Within r²SCAN+U, LaCoIrO6 in No. 149 is found to have a single-axis rms displacement u_rms (La, 298 K) of 0.086 Å, a single-axis rms displacement u_rms (Co, 298 K) of 0.066 Å, a single-axis rms displacement u_rms (Ir, 298 K) of 0.064 Å and a single-axis rms displacement u_rms (O, 298 K) of 0.090 Å. Within r²SCAN+SOC, Ag2FeAlO4 in No. 164 is found to have an orbital magnetic moment of iron with spins along [−0.18 −0.35 1] of 0.019 μB and an orbital moment μ_L of Fe for spins parallel to the a axis of 0.014 μB. IrCuZn in No. 12 was studied in DFT (r2SCAN), where its EFG tensor eigenvalue V_zz for Ir equals -9.38 ×10²¹ V/m², its Ir-site field-gradient asymmetry parameter equals 0.74, its unsigned quadrupole coupling constant (QCC) of Ir equals 185 MHz and its frequency of the uppermost Ir NQR line equals 101 MHz. Within r²SCAN+SOC, MgFeAl4 in Pmma is found to have a μ_orb of Fe (spins ∥ b) of 0.032 μB and an iron orbital moment m_orb for S ∥ c of 0.024 μB. 197Au Mössbauer spectroscopy of AuSn4Sb in No. 63 was studied in DFT (r2SCAN), where its Au quadrupole splitting equals -0.89 mm/s, its EFG tensor eigenvalue V_zz for Au equals -8.30 ×10²¹ V/m² and its Au-site field-gradient asymmetry parameter equals 0.22. Within r²SCAN+SOC, rhombohedral LaFeO3 in R-3c is found to have a magnetocrystalline anisotropy coefficient of -0.18 MJ/m³ and an anisotropy energy E_ani of -0.069 meV per magnetic atom. Within r²SCAN with HSE06 band edges, Mg_Ga in ordered In0.125Ga0.875N in No. 8 (Wyckoff position 2a at (0.09, 0, 0.67), chemical potentials set by the host's decomposition phases) (remark: further charges may be stable) is found to have a formation energy with the Fermi level at midgap of 0.61 eV. N-type conduction in ordered GeTe0.8S0.2 in No. 44 was studied in r²SCAN+SOC (remark: The undoped crystal's own electrons and holes change the coefficient by 10 μV/K or more up to 10¹⁹ per cm³ at 600 K and up to 10²⁰ at 900 K, and the second set's often at heavier doping and lower temperature too. Those values, of which some even have their sign reversed, hang on the gap, and on giving electrons and holes the same relaxation time. r2SCAN usually makes a gap too narrow), where its thermopower S with 1e+18 carriers/cm³ at 600 K equals 71 μV K⁻¹. 197Au Mössbauer spectroscopy of BaAgAuSb2 in No. 129 was studied in r²SCAN+rVV10, where its Au quadrupole splitting equals -1.27 mm/s, its EFG tensor eigenvalue V_zz for Au equals -12.0 ×10²¹ V/m² and its Au-site field-gradient asymmetry parameter equals 0.00. La4IrZn3 in No. 123 was studied in DFT (r2SCAN), where its mean atomic volume equals 25.7 A^3/atom. the InP0.6875Sb0.3125–Al0.5Ga0.5Sb heterointerface, (001) orientation, at the in-plane lattice constant of GaSb was studied in HSE06+SOC, where its conduction band discontinuity ΔE_c (positive if higher in Al0.5Ga0.5Sb) equals 0.850 eV and its calculated band gap E_g of InP0.6875Sb0.3125 equals 0.573 eV. Within r²SCAN+rVV10, C26H29HgNO3 in No. 1 is found to have an EFG tensor eigenvalue V_zz for Hg of -120 ×10²¹ V/m² and a Hg-site field-gradient asymmetry parameter of 0.07. Within DFT (r2SCAN), La2Pd4AuSn3 in No. 115 is found to have an EFG tensor eigenvalue V_zz for Au of 16.0 ×10²¹ V/m² and an Au-site field-gradient asymmetry parameter of 0.00. N-type conduction in ordered Ba0.5Sr1.5Si in No. 26 was studied in HSE06+SOC, where its peak τ-scaled power factor σS²/τ at 300 K equals 4.4 ×10¹⁰ W/(m K² s). Within hybrid DFT (HSE06), Li3ScTi2Se6 in No. 12 is found to have a calculated direct band gap of 1.57 eV. Within DFT (r2SCAN), 197Au Mössbauer spectroscopy of Ba12IrAu6 in No. 148 is found to have an Au quadrupole splitting of 1.58 mm/s, an EFG tensor eigenvalue V_zz for Au of 13.6 ×10²¹ V/m² and an Au-site field-gradient asymmetry parameter of 0.77.